| compound | space group | case | method | result |
|---|---|---|---|---|
| Ir4SiGe | P-6m2, #187 | - | PET-OMat-S (machine-learned potential) | E_f -0.13 eV/atom |
| TaNbV2O10 | Pm, #6 | ε_[010] = -1%, uniaxial | PBE | first-shell Ta bond distance (max.) 2.264 angstrom; average strain perpendicular to the loading direction 0.330 % |
| SiGe | P3m1, #156 | ε_[11-20] = +3.6%, uniaxial | PET-OMat-S (machine-learned potential) | lowest zone-centre optic mode frequency (negative when imaginary) 56.70 cm-1 |
| InGaSSe | - | nanosheet, both in-plane lattice constants changed by +1% | GLLB-SC | calculated direct band gap 2.804 eV |